{"compound": "AlKSb4", "space_group": "Pnma", "method": "r²SCAN+rVV10", "second-order elastic constant C44 [GPa]": 18.3, "second-order elastic constant C55 [GPa]": 17.3, "second-order elastic constant C66 [GPa]": 19.9}
{"compound": "Li3CmBi2", "space_group": "P-3m1", "method": "HSE06", "calculated bandgap [eV]": 0.00}
{"compound": "Ba9Nb2N12", "space_group": "P-1", "method": "HSE06", "calculated minimum direct band gap [eV]": 2.23, "calculated SOC-corrected band gap [eV]": 2.19}
{"compound": "Rh4Hf3Si4", "space_group": "Immm", "method": "r2SCAN", "density of states at the Fermi level with spin-orbit coupling [per eV per atom]": 0.45, "E_coh (SOC) [eV atom⁻¹]": 6.29}
{"compound": "UAuI6", "space_group": "C2/m", "method": "r²SCAN+rVV10", "site-projected magnetic moment of Au [μ_B]": -0.18, "site-projected magnetic moment of U [μ_B]": 1.81}
{"compound": "Li2FeTeO6", "space_group": "P1", "method": "HSE06", "largest sphere-integrated Fe moment magnitude [μ_B]": 3.40, "largest sphere-integrated O moment magnitude [μ_B]": 0.13}
{"compound": "CaSi", "space_group": "Pnma", "method": "r2SCAN", "interband part of Im ε(ω) at a photon energy of 3 eV": 11, "interband part of Im ε(ω) at a photon energy of 5 eV": 6.8}
{"compound": "Pd8P2S", "space_group": "C2/m", "method": "r2SCAN", "distance between the nearest palladium and phosphorus atoms [Å]": 2.26, "distance between the nearest palladium and sulfur atoms [Å]": 2.48}
{"compound": "Ga5Ru6Zr", "space_group": "Cmmm", "method": "r2SCAN", "saturation magnetization [T]": 0.018, "spin polarization P at the Fermi energy [%]": -5}
{"compound": "ScY4Se4", "space_group": "I4/m", "method": "r2SCAN", "principal component of the electric field gradient at the yttrium site [×10²¹ V/m²]": -0.35, "asymmetry parameter η of the Y EFG tensor": 0.91, "principal component of the electric field gradient at the scandium site [×10²¹ V/m²]": -0.68, "asymmetry parameter η of the Sc EFG tensor": 0.25, "magnitude of the Sc quadrupole coupling constant [MHz]": 3.62, "highest ν_NQR(Sc) [MHz]": 0.771}
{"compound": "CrScF6", "space_group": "Fm-3m", "method": "r²SCAN+U", "3d-projected electron count per Sc site in the occupied bands": 1.0, "Sc 3d-band center vs. VBM (occupied states) [eV]": -4.30, "3d-projected electron count per Cr site in the occupied bands": 3.8, "Cr 3d-band center vs. VBM (occupied states) [eV]": -2.08, "2p-projected electron count per F site in the occupied bands": 5.6, "F 2p-band center vs. VBM (occupied states) [eV]": -3.60}
{"compound": "Ca2Rb3F7", "space_group": "I4/mmm", "method": "r2SCAN", "mean Rb Bader volume [Å^3]": 26.6, "mean Ca Bader volume [Å^3]": 11.2, "mean F Bader volume [Å^3]": 17.2}
{"compound": "Ru3Ta2Ge2", "space_group": "R3m", "method": "r2SCAN", "mean Bader charge on tantalum atoms [e]": 1.42, "mean Bader charge on ruthenium atoms [e]": -0.89, "mean Bader charge on germanium atoms [e]": -0.08}
{"compound": "La8C3NCl4", "space_group": "R-3m", "method": "r2SCAN", "cell volume per atom [Å³/atom]": 23.2}
{"compound": "Al3ZnAg6", "space_group": "P2_1/m", "method": "r2SCAN", "formation enthalpy [eV atom⁻¹]": -0.04}
{"compound": "GaRh2CaSi", "space_group": "I4mm", "method": "r2SCAN", "color coordinate L*": 76, "redness (a*)": 1, "b* value": 3, "CIE 1976 a,b chroma": 3}